When a B atom (bonded to 4 H, and to Si of the surface) of intact adsorbed BH3 on Si(111), with one H on each top Si atom (coverage 0.87 per nm²) is calculated with HSE06 ΔSCF on r²SCAN+rVV10 geometries (remark: its lab check passed, but had no case like this), the core-level B 1s binding energy (from the vacuum level of the adsorbate-free surface, calibrated to one measured line) is 192.74 eV.

We ran harmonic transition-state theory on rev-vdW-DF2 on the reaction Ni(iPr-amd)2* → Ni(CH3CH(CH3)NC(CH2)NCH(CH3)CH3)(iPr-amd)* + H* on Ni/Si-terminated NiSi(111) precovered with 7.8 Ni per nm² (1.54 nm² cell, iPr-amd: N,N'-diisopropylacetamidinate) (remark: this method missed its lab check on clean surfaces' barriers; the surface itself rearranges; close to its periodic image, so may depend on the cell's size; may be too fast, as any rise to the separated fragments isn't counted) and found that its log10 of the forward rate constant in s⁻¹ (200 °C) is 6.9, its log10 of the forward rate constant in s⁻¹ (300 °C) is 7.9, its log10 of the forward rate constant in s⁻¹ (400 °C) is 8.6 and its log10 of the reaction probability per collision from the gas (300 °C) is 0.0.

We ran r²SCAN+rVV10 on Hf0.5Zr0.5O2 (polar orthorhombic, No. 29) doped with Sr and W on 6.25% and 6.25% of the cation sites respectively (zero stress, single Hf14Zr14Sr2W2O64 SQS, single domain, axis 1 ∥ long axis, axis 3 ∥ P (fluorite reference)) (remark: not checked against measurements) and found that its piezoelectric constant e33 is -1.80 C/m², its piezoelectric constant e31 is -2.20 C/m², its piezoelectric constant e32 is -1.78 C/m², its piezoelectric constant e15 is -0.28 C/m² and its piezoelectric constant e24 is 0.71 C/m².

When a Sn monomer at a close-packed step on Ir(100) is calculated with transition-state theory on PBEsol with r²SCAN+rVV10's prefactor (remark: the same calculation in r2SCAN+rVV10 missed its lab check on barriers), the rate per path of hopping along the step's foot (25 °C) is 1700 s⁻¹, the rate per path of hopping along the step's foot (100 °C) is 120000 s⁻¹, the rate per path of hopping along the step's foot (250 °C) is 1.7e+07 s⁻¹ and the rate per path of hopping along the step's foot (400 °C) is 2.5e+08 s⁻¹.